First-principles data

Fr2KHoCl6 [Fm-3m] by r²SCAN+rVV10 => minimum holmium–chlorine bond distance d_min 2.60 Å, minimum potassium–chlorine bond distance d_min 2.94 Å, minimum francium–chlorine bond distance d_min 3.92 Å
Sr2BiRhO6 [C2/m] by r²SCAN => minimum rhodium–oxygen bond distance d_min 2.03 Å, minimum bismuth–oxygen bond distance d_min 2.13 Å, minimum strontium–oxygen bond distance d_min 2.47 Å
SnNS [P21/c] by r²SCAN+rVV10 => nearest-neighbour N–N distance 1.10 Å, minimum tin–sulfur bond distance d_min 2.55 Å
In2MgSc5 [Amm2] by r²SCAN => minimum scandium–indium bond distance d_min 3.10 Å, minimum scandium–magnesium bond distance d_min 3.13 Å, nearest-neighbour Sc–Sc distance 3.13 Å
Zn3AuSr4 [Pmm2] by r²SCAN => nearest-neighbour Zn–Zn distance 2.61 Å, minimum gold–zinc bond distance d_min 2.67 Å, minimum strontium–zinc bond distance d_min 3.28 Å, minimum strontium–gold bond distance d_min 3.30 Å
Y6MnBr10 [P-1] by r²SCAN+rVV10 => minimum yttrium–manganese bond distance d_min 2.59 Å, minimum yttrium–bromine bond distance d_min 2.78 Å
C12H14ClN5O2S [P-1] by r²SCAN+rVV10 => minimum carbon–sulfur bond distance d_min 1.67 Å, minimum carbon–chlorine bond distance d_min 1.75 Å
PtY8S3 [P6_3mc] by r²SCAN+rVV10 => minimum yttrium–sulfur bond distance d_min 2.73 Å, minimum yttrium–platinum bond distance d_min 2.74 Å